Compound  Symmetry  Theory  N(E) within ~0.2 eV of E_F [states/eV per atom]  Average electron speed at the Fermi level [10⁵ m/s]  Orientationally averaged unscreened plasma frequency [eV]  Bare in-plane plasma frequency ω_p,ab [eV]  c-axis unscreened plasma energy [eV]  Orientation-averaged ρλ product [10⁻¹⁶ Ω m²]
NbZrCN  R3m  r2SCAN meta-GGA  0.326  6.708  6.299  6.873  4.953  9.362